Simulation summary

compound; space group; system; functional; remark; result
NiSi4Ti2Zr; Pm; tungsten dopant on a zirconium site, 1 in 4; HSE06 hybrid DFT; doubtful: the average over energy may be far from the value at the Fermi level itself, and can even change the other way; density of electronic states g(E) within roughly 0.4 eV on either side of the Fermi level 0.384 states/eV per atom
HfMnRhGe; F-43m; -; LC-ωPBE; -; calculated band gap Eg 4.84 eV
PdPS; P213; -; PBEsol+DMFT; -; "highest long-lived on-site d-electron moment in the paramagnetic (PM) phase 0.050 μB; largest instantaneous d-shell moment m_inst 0.893 μB"
HfNb2P; Cmcm; zirconium dopant on a hafnium site, 1 in 6; MACE-MPA-0 (machine-learned potential); -; energy of substitution 0.01 eV